aluminum nitride, Ge–Zr defect pair ($\mathrm{Ge_{Al}}$–$\mathrm{Zr_{Al}}$), charge +1, spin 1/2, about Cs symmetry, nucleus: N with 3 Al at 1.84 to 1.88 Å and 1 Zr at 2.14 Å, 2.14 Å from the atom with the most spin | r²SCAN on HSE06 geometries (remark: this charge is never the stable one; in a test radical the isotropic part was over 25% off the all-electron value) | ¹⁴N isotropic hyperfine coupling constant 3.60 MHz | axial part b of the ¹⁴N hyperfine interaction (A∥ = a$_{iso}$ + 2b) 1.98 MHz
monoclinic zirconia [P2$_1$/c, #14], Si–Y defect pair ($\mathrm{Si_{Zr}}$–$\mathrm{Y_{Zr}}$), charge 0, spin 1/2, about C1 symmetry, nucleus: Zr with 7 O at 2.03 to 2.28 Å, 4.24 Å from the atom with the most spin | PBEsol on HSE06 geometries (remark: a lower, rearranged state exists) | ⁹¹Zr nuclear quadrupole coupling constant (NQCC) 25.2 MHz | N↑ − N↓ in the atom's Voronoi cell 0.011 electrons
rhombohedral Bi2Te3 [R-3m], Nb on Bi's site | HSE06 (remark: a charge may not be stable; this method missed its lab check on levels) | PL FWHM (300 K, electron capture, initial charge +1) 0.19 eV
bare rutile-phase SnO$_2$ (110) substrate, O atom (in C5HF6O2; bonded to C, and to Sn of the surface; one of 2 alike) of reacted hexafluoroacetylacetone (enol) (split into C5HF6O2 (on Sn) and H (on O)), adsorbed at a surface density of 0.78 × 10¹⁴ per cm² | HSE06 ΔSCF on r²SCAN+rVV10 geometries (remark: not checked against measurements; other products may be lower) | O 1s CLBE shift referenced to the O bonded to C in the free Hhfac molecule -0.61 eV
anatase titanium dioxide, missing Ti atom ($\mathrm{v_{Ti}}$), spin state with total moment 2 μB for defect charge 0 and 1 μB for defect charge -1, metastable form of the defect at charge 0 | HSE06 (remark: one charge is never the lowest (negative U); one vibration describes it poorly; such values missed their lab check) | effective phonon frequency ħΩ for charge state 0 in the 0/-1 configuration coordinate diagram 17 meV | Huang–Rhys factor in charge state -1, starting from the geometry of charge state 0 77 | effective phonon frequency ħΩ for charge state -1 in the 0/-1 configuration coordinate diagram 25 meV
indium gallium oxide (amorphous, 1 In per 5 Ga), Ga atom (bonded to 5 O; 3.52 Å from the defect) at an O vacancy (charge 0; the missing O was bonded to 3 Ga; nearest metals Ga at 1.7 Å, Ga at 2.2 Å, Ga at 2.2 Å, Ga at 3.4 Å and Ga at 3.5 Å) | LAK on r²SCAN geometries (remark: such values missed their lab check; a learned potential made the glass; includes a lasting rearrangement of the glass) | ⁷¹Ga quadrupolar coupling constant C_Q 12.4 MHz
amorphous InGaZnO$_4$ (a-InGaZnO$_4$), Zn atom (with a share of the trapped electrons; neighbours O at 1.94, 1.99 and 1.99 Å; nearest metal In at 2.58 Å; 2.2 Å from the defect) at an O vacancy with one H 2.7 Å away (charge -1; as H on metal; the missing O was bonded to 1 In and 3 Zn; the metals nearest to the vacant site are In at 1.4 Å, Zn at 2.2 Å, Zn at 2.4 Å, Zn at 3.0 Å and In at 3.2 Å) | r²SCAN ΔSCF (remark: not checked against measurements; a learned potential made the glass; metals trap two of the electrons, and in HSE06 such forms are almost never as stable as charge +1; includes a lasting rearrangement of the glass; without the cell's charged background, about 0.2 eV higher per unit of positive charge) | ΔBE(Zn 2p) relative to the Zn mean in the defect-free film -0.54 eV
CH$_3$O* + NH$_3$* → CH$_3$OH* + NH$_2$* on HfN(100) (Hf/N termination) | RPBE//rev-vdW-DF2 (remark: not checked against measurements) | ΔE$_r$ (each adsorbed species calculated separately) 1.13 eV